Calculated properties

tetragonal Cu2MgSe4Si (I-42m); r²SCAN; formation energy from the elements: -0.64 eV atom⁻¹
orthorhombic barium magnesium phosphide Ba2MgP2 (Cmc2_1); r2SCAN+rVV10; formation energy from the elements: -1.21 eV atom⁻¹
monoclinic strontium yttrium uranium phosphide Sr3Y2UP6 (C2/m); r2SCAN+rVV10; formation energy from the elements: -1.47 eV atom⁻¹
hexagonal lithium peroxide (Li2O2) (P-62m); r²SCAN; formation energy from the elements: -1.51 eV atom⁻¹; vs observed: Li2O2 (P63/mmc): formation enthalpy = -151.2 kcal/mol, or -1.639 eV/atom (298 K)
wurtzite-derived Mg2N3Sb; r²SCAN; formation energy from the elements: -0.53 eV atom⁻¹
orthorhombic GeNaO4Tb (Pnma); r²SCAN; formation energy from the elements: -2.69 eV atom⁻¹
orthorhombic CaCl2 (Pnnm); r2SCAN+rVV10; formation energy from the elements: -2.80 eV atom⁻¹; vs observed: formation enthalpy = -795.8 kJ/mol (hydrophilite, 298.15 K)
BaZn(SeO3)2 (P21/c); r²SCAN; formation energy from the elements: -1.63 eV atom⁻¹
Rb2ThF6 (P-62m); r²SCAN; formation energy from the elements: -3.88 eV atom⁻¹
orthorhombic barium strontium sulfide Ba4SrS5 (Immm); r2SCAN+rVV10; formation energy from the elements: -2.44 eV atom⁻¹
Ca6ZrSe8 (Fm-3m); r2SCAN+rVV10; formation energy from the elements: -2.17 eV atom⁻¹
tetragonal BCu2InSe4 (I-4); r²SCAN; formation energy from the elements: -0.34 eV atom⁻¹